Simulation summary

formula  space group  case  functional  remark  result
the reaction (Cp)* → cyclo[CCHCHCHCH]* + H* on Rh(211)  -  -  r2SCAN+rVV10//rev-vdW-DF2  not checked against measurements; the slab's lower magnetic state isn't used  reaction energy for separately adsorbed reactants and products -0.07 eV
a-HfO2 slab with 6.7 surface OH per nm²  -  reaction O-H* + BuCCH → O-(BuCCH·H)* (BuCCH = 1-hexyne), simulation cell cross-section 1.19 nm²  rev-vdW-DF2//r2SCAN+rVV10  r2SCAN+rVV10 missed its lab check on barriers; a lower path may exist; one patch of a glass that a learned potential made  energy barrier with respect to the adsorbed state 1.56 eV; transition-state energy relative to the separated reactants 0.70 eV
H loss from cyclo[CCHCH(O)CHCH]* to the surface, giving cyclo[CCCH(O)CHCH]* + H*, on Mo(321)  -  -  rev-vdW-DF2  this method missed its lab check  E_a from the adsorbed reactant 0.32 eV
La-doped layered hexagonal GaN (16.7% of cation sites, layers held flat)  -  epitaxial constraint: wurtzite-phase (0001), biaxial strain -3%, single quasirandom configuration, Ga40La8N48  HSE06 on r2SCAN+rVV10 geometries  not checked against measurements  valence band maximum relative to that of the wurtzite film, aligned at the anions 0.09 eV; ΔE_c (conduction-band edge minus that of the wurtzite film, anion-referenced) -0.50 eV
Si3N4(0001) (β phase, OH coverage: 6.0 nm⁻², NH coverage: 6.0 nm⁻²)  -  recoil ejection of H from the surface, single recoil event of 7.51 eV, H knocked outward at 0° to the surface normal, starting 0.07 Å below the highest atom, 1 H-O bond to the substrate, 1.50 nm² supercell at 0 K  r2SCAN molecular dynamics  -  rise in potential energy 1.43 fs into the simulation 0.48 eV; rise in potential energy 2.99 fs into the simulation 2.26 eV; rise in potential energy 4.86 fs into the simulation 4.07 eV; rise in potential energy 8.01 fs into the simulation 4.92 eV; rise in potential energy 12.76 fs into the simulation 5.15 eV
yttrium-doped GaN, rocksalt phase, doping level 16.7% of cation sites  -  zero external stress, random alloy modelled by one Ga40Y8N48 SQS  DFT-PBEsol  the same calculation in r2SCAN+rVV10 missed its lab check  total energy relative to the wurtzite structure 585.2 meV per formula unit
the reaction NO* → N* + O* on W(110)  -  -  rev-vdW-DF2  this method missed its lab check; the saddle has no imaginary mode on a rigid slab; the saddle is mainly another motion than the bond's breaking  E_a from the adsorbed reactant 0.01 eV
a 6-atom Cu cluster on bare Si(100), with buckled dimers (p(2×2))  -  lowest flat-lying form  r2SCAN+rVV10  -  minimum Cu–Cu distance within the cluster 2.38 Å; shortest distance to a surface Si atom 2.30 Å; total Bader charge of the cluster -0.12 e; total Hirshfeld spin moment of the cluster 0.0 Bohr magnetons; metal–support adhesion energy of the whole cluster, with the free cluster held in its adsorbed shape (positive if bound) 12.01 eV
the reaction CH3C(CH2)CH3* → CH3C(CH2)CH2* + H* on Ru(10-11)  -  -  optB88-vdW//rev-vdW-DF2  the same calculation in rev-vdW-DF2 missed its lab check  E_a from the adsorbed reactant 0.25 eV; transition-state energy relative to the gas-phase reactant -1.23 eV
amorphous InGaZnO4  -  O atom (bonded to 1 In, 1 Ga and 1 Zn; 3.63 Å from the defect) at interstitial H (charge -1; as a hydroxyl; nearest metals Zn at 2.4 Å, Zn at 2.4 Å, Zn at 2.4 Å, Zn at 2.9 Å and Zn at 3.0 Å)  DFT-r2SCAN  not checked against measurements; a learned potential made the glass; metals trap two of the electrons, and in HSE06 such forms are almost never as stable as charge +1; includes a lasting rearrangement of the glass; without the cell's charged background, about 0.2 eV higher per unit of positive charge; with the core hole its sign may differ  O 1s binding energy shift without final-state effects, relative to the O average in the defect-free film -0.96 eV; O 1s BE shift (initial state only, same atom, defective minus pristine) -0.39 eV
Si-terminated bare CoSi2(111) surface (outermost trilayer Si-Co-Si)  -  C atom (bonded to 3 H and Si; one of 3 alike) of intact adsorbed SiMe3(NMe2), areal coverage of 0.91 per square nanometer  RPBE ΔSCF on r2SCAN+rVV10 geometries  its lab check passed, but had no case like this; the hole is probably overscreened in this small cell  Fermi-referenced C 1s XPS binding energy calibrated to a single measured peak 284.43 eV
clean (101)-oriented anatase-type TiO2 surface  -  F atom (in F5Mo; bonded to Mo, and to Ti of the surface; one of 2 alike) of reacted MoF6 (split into F5Mo (on O and Ti) and F (on Ti)), areal coverage of 0.86 per square nanometer  r2SCAN on r2SCAN+rVV10 geometries  other products may be lower  Bader charge on F in the ground state -0.69 e; Bader charge of F with the core hole (hole charge included) 0.00 e; extra electrons in the adsorbate's Bader volumes with the core hole relative to the ground state (overestimate of charge transfer) 0.20
Zn and Hf co-doped wurtzite GaN (8.33% and 8.33% of cation sites, respectively)  -  zero pressure, one Ga40Zn4Hf4N48 SQS, single-domain state  DFT-r2SCAN  not checked against measurements  piezoelectric stress constant e33 1.11 C m⁻²; piezoelectric stress constant e31 -0.47 C m⁻²; piezoelectric stress constant e15 -0.26 C m⁻²; e31,f -0.82 C m⁻²
titanium phosphide Ti2P  P-62m, hexagonal  at the r2SCAN equilibrium geometry  PBEsol + Boltzmann transport with a constant relaxation time  the same calculation in r2SCAN missed its lab check on Hall coefficients for a constant mean free path  ordinary low-field Hall coefficient R_H for B ∥ a at 295 K (negative for electrons) 0.557 ×10⁻¹⁰ m³/C; low-field ordinary R_H (295 K, H ∥ c) -2.52 ×10⁻¹⁰ m³/C; direction-averaged ordinary low-field Hall coefficient R_H at 295 K (negative for electrons) -0.468 ×10⁻¹⁰ m³/C
amorphous In-Ga-Zn oxide (In:Ga:Zn = 5:1:3)  -  O atom (bonded to 2 In and 1 Zn; 2.81 Å from the defect) at interstitial H (charge +1; as a hydroxyl; nearest metals Zn at 2.4 Å, In at 2.7 Å, In at 2.9 Å, In at 2.9 Å and In at 2.9 Å)  DFT-r2SCAN  such values missed their lab check; a learned potential made the glass; includes a lasting rearrangement of the glass  ¹⁷O NMR quadrupolar coupling parameter C_Q 3.58 MHz; quadrupolar asymmetry parameter η_Q 0.73
amorphous 3:1:2 indium-gallium-zinc oxide  -  O atom (bonded to 2 In and 1 Zn; 3.84 Å from the defect) at interstitial H (charge -1; as H on metal; nearest metals Zn at 1.8 Å, In at 1.8 Å, Ga at 2.3 Å, Zn at 2.6 Å and In at 3.5 Å)  DFT-r2SCAN  not checked against measurements; a learned potential made the glass; usually not the lowest form at this charge; without the cell's charged background, about 0.2 eV higher per unit of positive charge; with the core hole its sign may differ  O 1s binding energy shift without final-state effects, relative to the O average in the defect-free film -0.82 eV; O 1s BE shift (initial state only, same atom, defective minus pristine) 0.11 eV
gas-phase dissociative electron attachment e⁻ + MeSH → CH3⁻ + SH  -  parent molecule: methanethiol  B2GP-PLYP-D3(BJ)//ωB97X-D3(BJ)  not checked against measurements  thermochemical threshold at 0 K 3.07 eV
interstitial C at the Σ3 (112)[1-10] symmetric tilt grain boundary in NiAl with the CsCl structure  -  most favorable segregation site, 1 solute per 0.80 nm²  DFT-r2SCAN  -  minimum C-Ni distance from the solute 1.85 Å; minimum C-Al distance from the solute 1.94 Å; Bader charge of solute C -1.91 e; atomic volume of the C solute (Voronoi) 7.5 Å^3
gallium nitride GaN  -  Si(N), overall spin moment 1 μB when the defect charge is +2, 2 μB when it is +1, metastable arrangement when it is +1  DFT-HSE06  it has rearranged away from the named sites; one charge is never the lowest (negative U); the same atoms are lower as another defect; such values missed their lab check  full width at half maximum of the emission band at 0 K for hole capture at charge +1 0.35 eV
the gas-phase dissociation Rh(OMe)⁻ → Rh⁻ + OCH3  -  -  ωB97M-V//ωB97X-D3(BJ)  not checked against measurements; a ground state's spin is unsure; spin-contaminated; an atom's spin-orbit lowering may be too small  dissociation energy D_0 2.61 eV
gas-phase dissociative electron attachment e⁻ + ZrCl2(OMe) → ZrCl2⁻ + OCH3  -  -  r2SCAN-D4//ωB97X-D3(BJ)  not checked against measurements  thermochemical threshold at 0 K 3.76 eV
Al(Me-amd)I* → Al(Me-amd)* + I* on the Al/Rh-terminated RhAl(110) surface  -  Me-amd: N,N'-dimethylacetamidinate  harmonic transition-state theory on optB88-vdW//rev-vdW-DF2  the same calculation in rev-vdW-DF2 missed its lab check on barriers  common logarithm of the rate constant of the back reaction in s⁻¹ per site, at 300 °C and unit coverages 9.4
Si-Si bond cleavage in SiH2(SiH3)-SiH3 (a cluster model of silicon) by NH2O⁻ in aqueous solution  -  associative pathway, 3 additional explicit waters, etchant concentration 1 mol/L  ωB97M-V/SMD//B3LYP-D4  this method missed its lab check  ΔG of the reactant complex vs. separated reactants (25 °C) 20.6 kJ/mol; free energy of the Si–O bond-forming transition state TS1 relative to the isolated reactants at 25 °C 23.0 kJ/mol; free energy of intermediate 1 (adduct) at 25 °C with respect to the separated reactants 7.2 kJ/mol; Gibbs free energy of TS2 (Si–Si bond cleavage) relative to the separated reactants at 25 °C 37.1 kJ/mol; Gibbs free energy of the second intermediate (bond cleaved, new group on the central atom) relative to the separated reactants at 25 °C 35.9 kJ/mol; ΔG‡ for H transfer via TS3 measured from the separated reactants at 25 °C 62.6 kJ/mol
clean (100)-oriented TiN surface  -  bis(ethylbenzene)molybdenum adsorbed on a full inhibitor layer of butylphosphonic acid (bound by BuPO3H2 → PC4H10O3* + ½ H2; 5.6 per nm²), simulation cell cross-section 1.78 nm²  optB88-vdW//r2SCAN+rVV10  not checked against measurements  adsorption energy of the intact molecule, negative when bound -0.73 eV
boron–palladium neutral-atom pair in isolation  -  lowest-energy electronic solution found, vs. two non-interacting atoms  scalar-relativistic LDA  not checked against measurements  interaction energy at a separation of 0.9 Å 49.52 eV; interaction energy at a separation of 1 Å 26.40 eV; interaction energy at a separation of 1.1 Å 13.02 eV; interaction energy at a separation of 1.2 Å 5.120 eV; interaction energy at a separation of 1.3 Å 0.392 eV; interaction energy at a separation of 1.4 Å -2.413 eV
amorphous Ga2O3  -  Ga atom (bonded to 5 O; 2.69 Å from the defect) at interstitial H (charge +1; as a hydroxyl; nearest metals Ga at 2.3 Å, Ga at 2.4 Å, Ga at 2.5 Å, Ga at 2.7 Å and Ga at 3.1 Å)  LAK on r2SCAN geometries  such values missed their lab check; a learned potential made the glass  ⁷¹Ga QCC (C_Q) -17.2 MHz
amorphous Al2O3 with 7.2 OH per nm²  -  reaction Mo(MeCp)(CO)2(NO) → Mo(MeCp)(CO)(NO)* + CO (Mo(MeCp)(CO)2(NO) = dicarbonyl(methylcyclopentadienyl)(nitrosyl)molybdenum) at a full inhibitor layer of acetylacetone (enol) (bound by Hacac + OH* → C5H7O2* + H2O; 3.6 per nm²), 1.11 nm² cell  optB88-vdW//r2SCAN+rVV10  not checked against measurements; a surface atom is drawn up, over an unknown barrier; one patch of a glass that a learned potential made; the slab has a lower form  reaction energy before product desorption, relative to the separated reactants 0.98 eV; reaction energy from the separated reactants to the separated products 1.18 eV
the gas-phase dissociation AlCl2(NH3)⁻ (in loosely held pieces) → AlCl(NH3)⁻ (as loosely held pieces) + Cl  -  -  ωB97M-V//ωB97X-D3(BJ)  not checked against measurements  dissociation energy D_0 5.32 eV
a-SiO2 slab with 4.1 surface OH per nm²  -  (benzene)(1,3-cyclohexadiene)ruthenium adsorbed, simulation cell cross-section 1.45 nm²  transition-state theory on HSE06-D3(BJ)//r2SCAN+rVV10  not checked against measurements; one patch of a glass that a learned potential made; the slab has a lower form  Arrhenius activation energy of molecular desorption at 250 °C 1.06 eV; log10 of the rate constant for non-dissociative desorption in s⁻¹ at 150 °C 5.3; log10 of the rate constant for non-dissociative desorption in s⁻¹ at 250 °C 7.7; log10 of the rate constant for non-dissociative desorption in s⁻¹ at 350 °C 9.3; log10 of the rate constant for non-dissociative desorption in s⁻¹ at 450 °C 10.5
gas-phase ion-pair process e⁻ + TiF(OH)3 → TiF(OH)2⁺ + OH⁻ + e⁻  -  -  r2SCAN-D4//ωB97X-D3(BJ)  not checked against measurements  thermochemical threshold at 0 K 10.78 eV
Zn and Si co-doped wurtzite Al0.67Sc0.33N (2.08% and 2.08% of cation sites, respectively)  -  zero external stress, random alloy modelled by one Al30Sc16SiZnN48 SQS  DFT-PBEsol  the same calculation in r2SCAN+rVV10 missed its lab check  ordinary component of the high-frequency dielectric tensor, E ⊥ c 5.44; ion-clamped dielectric constant parallel to c 5.77
Pt5SnP  P4/mmm  r2SCAN structure  LAK  the lattice has imaginary phonons at 295 K in one or more functionals  resistivity–mean free path product for transport along a, constant-λ approximation 19.6 ×10⁻¹⁶ Ω m²; ρλ along the c axis at constant λ 12.7 ×10⁻¹⁶ Ω m²; ρ_0λ from the directionally averaged conductivity in the constant-mean-free-path approximation 16.6 ×10⁻¹⁶ Ω m²